Simulation summary

1. stannite Ag2CdSnSe4: HSE06 calculated band gap 0.7 eV